Calculated properties

F$_{3}$Rb in I4/mcm / r2SCAN+rVV10 / magnetic moment per atom 0.00 μB/atom